First-principles data

compound	case	theory	remark	Eb (positive if bound) vs. interstitial F 6.3 Å into amorphous InGaZnO4, EF at the conduction band minimum of amorphous InGaZnO4 [eV]
Sn_Ga-F complex near the a-Al2O3/a-InGaZnO4 interface	d_int = 0.6 Å (in a-InGaZnO4, from interface #1)	r2SCAN	one site in one model; includes a wider rearrangement of the stack; not checked against measurements	-0.94